Compound  Theory  Remark  Surface reaction energy ΔE, each adsorbate in its own cell [eV]
reaction Ir(EtCp)(CO)2* + O* → Ir(EtCp)(CO)* + CO2* on Ir(111)  optB88-vdW//rev-vdW-DF2  this method puts whole depositions too far uphill  0.15